Calculations on Mo on N's site in free-standing monolayer h-BN with dielectric-dependent range-separated hybrid r2SCAN (remark: such values missed their lab check) yield a transition level above valence band (+1/0) of 2.00 eV, a transition level relative to the vacuum level (+1/0) of -5.85 eV, a transition level above valence band (0/-1) of 5.77 eV and a transition level relative to the vacuum level (0/-1) of -2.08 eV.